Simulation summary

LDA (VWN) run on CsRbAgSbCl6 (#216) (remark: doubtful: it includes the strain energy of another functional's geometry) finished: enthalpy of mixing ΔH_mix from the Fm-3m end members Cs2AgSbCl6 and Rb2AgSbCl6 = 0.266 meV/atom